| Formula | System | Functional | Remark | Width (standard deviation) of the distribution of initial-state 1s shifts over gallium atoms [eV] | Most negative initial-state Ga 1s XPS chemical shift from the mean binding energy [eV] | Maximum initial-state Ga 1s CLS (site BE minus the atoms' mean BE) [eV] |
|---|---|---|---|---|---|---|
| amorphous In-Ga-Zn-O (In:Ga:Zn = 2:1:2) | 14 Ga atoms, quenched sample no. 5, free of defects | r2SCAN meta-GGA | not checked against measurements; a learned potential made the glass | 0.27 | -0.62 | 0.46 |